formula & symmetry & theory & result \\
\hline
HfTi$_{2}$O$_{6}$ & C2/m & DFT-r2SCAN & D$_{calc}$ 5.95 g cm⁻³; ΔE vs. competing phases 62 meV atom⁻¹; cohesive energy (E$_{coh}$) 7.06 eV/atom \\
Y$_{3}$CoFe$_{3}$O$_{10}$ & C2/m & DFT-r2SCAN & formation energy from the elements -2.58 eV/atom \\